## SrSnZnSb2 (Cmc21)
PET-MAD-S 1.6 (machine-learned potential) results
bulk elastic modulus: 39 GPa

## LaHfC (Pmmn, No. 59)
PET-OMat-S (machine-learned potential) results
bulk elastic modulus: 46 GPa

## NaIrS2 (P-3m1, No. 164)
DFT-PBEsol results
bulk elastic modulus: 79 GPa

## In5NP4 (R3m, No. 160)
GFN1-xTB (tight binding) results
bulk elastic modulus: 66 GPa

## V3CN2 (Ima2)
DFT-PBEsol results
bulk elastic modulus: 297 GPa

## HfTiSnPtSe8 (P2/m, No. 10)
rVV10 results
bulk elastic modulus: 38 GPa

## BaZnGeSi2 (I-4m2, No. 119)
PET-MAD-S 1.6 (machine-learned potential) results
bulk elastic modulus: 62 GPa

## ZrTa3Si2 (Fmm2, No. 42)
DFT-PBEsol results
bulk elastic modulus: 201 GPa

## BaLaSc2O6 (Fm-3m, No. 225)
DFT-PBEsol results
bulk elastic modulus: 148 GPa

## Sn4TeSeS6 (R3m, No. 160)
optPBE-vdW results
bulk elastic modulus: 37 GPa

## LaMn2AlGaB (P4mm, No. 99)
SevenNet-0 (machine-learned potential) results
bulk elastic modulus: 121 GPa

## ZrTa (P4/nmm)
HSE03 results
bulk elastic modulus: 123 GPa

## Y3H3I2ClBr3 (Cm, No. 8)
rVV10 results
bulk elastic modulus: 29 GPa

## Pd5PtCu2 (I4/mmm, No. 139)
EAM (force field) results
bulk elastic modulus: 172 GPa

## Rb2ZnI3Cl (Immm, No. 71)
DFT-PBEsol results
bulk elastic modulus: 16 GPa

## Ba4Zr3O10 (I4/mmm, No. 139)
DFT-PBEsol results
bulk elastic modulus: 139 GPa